Simulation summary

Formula, Space group, Case, Functional, Remark, Result
V4CrZrC2, "C2/m, monoclinic", superlattice with a 2 + 2 repeat, AM05, -, density of states within about 0.4 eV of the Fermi level 0.715 states/eV per atom
CuCo5, "P-6m2, hexagonal", -, DFT-PBEsol, -, volume 10.5 Å³/atom
Ag2Zn2FeHf, "P-4m2, tetragonal", superlattice with a 2 + 2 repeat, DFT-PBEsol, -, density 10.24 g/cm³; mean distance to the nearest neighbour 2.624 Å; lattice constant a 5.113 Å; lattice constant c 7.208 Å; mean distance from Zn to its 6 nearest neighbours 2.520 Å; mean distance from Ag to its 6 nearest neighbours 2.588 Å
AgScS2, I-42d, -, DFT-r2SCAN, -, median energy of the optical transitions 4.945 eV
TiBrClI2, "Cmmm, orthorhombic", superlattice with a 1 + 1 repeat, r2SCAN+D3(BJ), -, energy of formation -1.36 eV/atom
Cu2Pt3, "R-3m, rhombohedral", -, DFT-HSE06, -, computed band gap 0.00 eV
WZr2Si2, "P4/mbm, tetragonal", -, DFT-PBEsol, -, volume 16.7 Å³/atom
NbCuNi, Pma2, 2 + 2 superlattice, SevenNet-l3i5 (machine-learned potential), -, volume 13.5 Å³/atom
Cu2ScZrSi2, "Pmn21, orthorhombic", superlattice with a 2 + 2 repeat, DFT-r2SCAN, -, volume 15.5 Å³/atom
CuZr4P, "P4/mcc, tetragonal", -, SCAN, -, density of states within about 0.4 eV of the Fermi level 0.857 states/eV per atom
Hg2Cd2S2TeSe, R3m, 1 + 1 superlattice, Stillinger-Weber (force field), -, volume 27.7 Å³/atom
CsGdSeS, P2/c, 2 + 2 superlattice, DFT-r2SCAN, doubtful, mean electron mass 0.46 m_e
Nb2Ta2C3, "R-3m, rhombohedral", superlattice with a 2 + 2 repeat, DFT (LDA), -, computed band gap 0.00 eV
Rh2MoTa, "P4/mmm, tetragonal", superlattice with a 1 + 1 repeat, DFT-r2SCAN, -, volume 15.1 Å³/atom
AuNiHfSi2, "I-4m2, tetragonal", -, vdW-DF, -, density of states within about 0.4 eV of the Fermi level 0.353 states/eV per atom
D019 Ti3Sn, P63/mmc, -, DFT (LDA), -, density of states within about 0.4 eV of the Fermi level 1.277 states/eV per atom